DFT results

In experiments on unstrained C (diamond, Fd-3m), the highest zone-centre phonon is 1332 cm⁻¹ (single crystal, T2g, Raman).
Q: What does CHGNet 0.3.0 (machine-learned potential) give for C [Fd-3m] (+1% biaxial strain in the (001) plane) (remark: without LO-TO splitting)?
A: The highest-frequency Γ mode without LO–TO splitting is 1009 cm-1.

Q: What does rev-vdW-DF2 give for orthorhombic W3O5Se4 [Amm2]?
A: The E_f is -1.09 eV/atom.

Q: What does HSE06 hybrid DFT give for monoclinic ordered Ta0.25Nb0.75As0.5P0.5 [Cm]?
A: The computed bandgap energy is 0.00 eV.

Q: What does DFT-LDA give for Pb2InTaO6 [P4/mmm]?
A: The crystal density is 9.967 g/cm^3, the mean nearest-neighbor separation is 2.137 Å, the lattice constant a is 4.048 Å, the c-axis lattice parameter is 8.198 Å and the mean distance d_avg of the 6 nearest atoms from the Ta site is 1.996 Å.

Task: estimate the DFT (PBE) result for B1 BaSe (ε_biax = +0.8% in the (001) plane).
Answer: minimum optical phonon frequency ω_min at the Γ point (imaginary modes negative) 93.70 cm-1

Q: What does r2SCAN meta-GGA give for cubic AgCu2Al [F-43m] (remark: doubtful: it includes the strain energy of another functional's geometry)?
A: The E_f is -0.05 eV/atom.

Task: estimate the DFT (PBE) result for cubic La2MgSnO6 [Fm-3m] (P = 10 GPa).
Answer: average volume per atom 12.3 Å³/atom

Q: What does DFT (PBE) give for a two-dimensional crystal of TiGePTe2 (ε_biax = +2% in plane)?
A: The computed bandgap energy is 0.00 eV.

Task: estimate the DFT (PBE) result for orthorhombic CO2 [Pna2_1].
Answer: E_f -0.88 eV/atom

Q: What does PBE+U give for monoclinic Mg2TiFe3O8 [C2/c]?
A: The lattice constant a is 10.49 Å, the cell parameter along the b axis is 6.063 Å, the c-axis lattice parameter is 10.49 Å and the β (conventional cell) is 109.6 degrees.

Q: What does r2SCAN meta-GGA give for tetragonal ordered Sn0.0625Ge0.0625Si0.875 [P-42m] (under uniaxial strain of +3% in the [001] direction)?
A: The mean transverse strain ε_trans is -0.771 %.

Task: estimate the PET-MAD-S 1.6 (machine-learned potential) result for orthorhombic BiSc2F9 [Cmmm].
Answer: E_f -3.65 eV/atom

Task: estimate the optB88-vdW result for tetragonal TiTaRu2 [P4/mmm].
Answer: DOS near E_F (about ±0.2 eV) 0.772 states/eV per atom and average electron speed at the Fermi level 3.467 10⁵ m/s

Task: estimate the r2SCAN meta-GGA result for monoclinic CoNi2RuSi4 [Pm] (P = 6 GPa).
Answer: DOS near E_F (about ±0.2 eV) 0.282 states/eV per atom, spin polarisation in the vicinity of the Fermi level -25.31 % and max. atomic spin moment m_s 0.634 Bohr magnetons

Task: estimate the MACE-MPA-0 (machine-learned potential) result for monoclinic MnFe3 [C2/m] (remark: doubtful).
Answer: E_f 0.06 eV/atom

Task: estimate the DFT (PBEsol) result for trigonal ZnSnSSe [P3m1].
Answer: crystal density 4.911 g/cm^3, mean nearest-neighbor separation 2.484 Å, lattice constant a 3.855 Å and mean distance d_avg of the 3 nearest atoms from the Zn site 2.275 Å